Computed values

When a substrate-free HfO₂ film with a thickness of 8 cation layers, cut parallel to the (100) plane of the polar Pca21 crystal (polar axis c, with 2 × (O replaced by 2 F) on each face per 25 Å² cell) is calculated with r2SCAN+rVV10 (remark: not checked against measurements), the average bond length in cation layer 1 from the surface (averaged over both surfaces) is 2.080 Å, the average bond length in cation layer 2 from the surface (averaged over both surfaces) is 2.133 Å, the average bond length in cation layer 3 from the surface (averaged over both surfaces) is 2.131 Å and the average bond length in cation layer 4 from the surface (averaged over both surfaces) is 2.131 Å.